First-principles data

crystal	space group	case	method	remark	surface energy γ [J/m2]
TiSi (010) surface	Cmmm	d_slab = 10.5 Å	WC	doubtful: it includes the strain energy of another functional's geometry	1.42
RbAuO (110) surface	I4/mmm	d_slab = 14.0 Å	LDA	doubtful: it includes the strain energy of another functional's geometry	0.35
ordered Ge0.5SiSn0.5C (010) surface	Cm	d_slab = 5.1 Å	SevenNet-0 (machine-learned potential)	-	0.90
ordered Cd0.2Zn0.8Se (11-20) surface	R3m	d_slab = 6.1 Å	PBEsol	-	0.40